Computed values

Q: What does DFT (r2SCAN) give for LiNi7Mo8O32 [C2] (element: Li)?
A: The lithium binding energy (weakest-bound atom) is 5.06 eV, the deintercalation potential of the least strongly bound Li atom is 5.06 V, the effective volume of the most weakly bound Li atom is 2.7 Å³ and the net magnetic moment of the cell with one Li atom removed relative to the pristine cell is -1 Bohr magnetons.